Calculated properties

When a Ga atom (bonded to 4 O; 3.80 Å from the defect) at an O vacancy holding two H (charge +2; as one H on metal and a hydroxyl; the missing O was bonded to 4 Zn; nearest metals Zn at 1.9 Å, Zn at 1.9 Å, Zn at 2.0 Å, Zn at 2.0 Å and Ga at 3.6 Å) in amorphous phase of In-Ga-Zn-O with 5:1:6 cation stoichiometry is calculated with DFT-r2SCAN (remark: not checked against measurements; a learned potential made the glass; without the cell's charged background, about 0.2 eV higher per unit of positive charge; with the core hole its sign may differ), the Ga 1s binding energy shift in the initial-state approximation, relative to the Ga mean in the pristine film is 0.49 eV and the Ga 1s binding energy shift in the initial-state approximation, relative to the same atom without the defect is 0.10 eV.